DFT results

At the HSE06 level, neutral $\mathrm{v_{Cd}}$ (site 1 of 3) in ordered Cd$_{0.75}$Zn$_{0.25}$S (space group R3m, #160) (32-atom cell) shows a calculated widest gap near the Fermi level of 1.765 eV, a calculated gap between filled and empty levels of 0.000 eV and a largest spin moment on one atom of 0.448 μB.